YAl3N4 [Cm], N-site Se (Se_N), ordered compound, not a random alloy, Wyckoff site 2a, 4 × Al at d_avg = 2.02 Å / DD-RSH-CAM / distance from the Se atom to its nearest neighbour, Al (charge +1) 2.42 Å / displacement of the Se atom from the lattice site (charge +1) 0.12 Å / distance from the Se atom to its nearest neighbour, Al (charge 0) 2.54 Å / displacement of the Se atom from the lattice site (charge 0) 0.13 Å